Simulation summary

Compound, Space group, Theory, Density [g cm⁻³], Mean nearest-neighbour (NN) spacing [Å], Length of lattice vector a [Å], c-axis lattice parameter [Å], Average bond length from Rb to its 14 closest atoms [Å], Average bond length from Cs to its 14 closest atoms [Å]
Cs2RbK2LiBi2, "R3m, no. 160", HSE, 4.044, 3.395, 6.337, 30.26, 4.130, 4.144